Formula, Case, Theory, Remark, "Piezoelectric constant d33,f of a clamped film (along its normal) [pm/V]"
Pca2₁ Hf0.5Zr0.5O2 with 12.5% Ce on the cation sites, "(001) layer strained biaxially by 0%, random alloy modelled by a single Hf14Zr14Ce4O64 SQS, no domain walls, long axis as 1 and polarization direction as 3, fluorite taken as the nonpolar reference", r2SCAN+rVV10, not checked against measurements, -4.39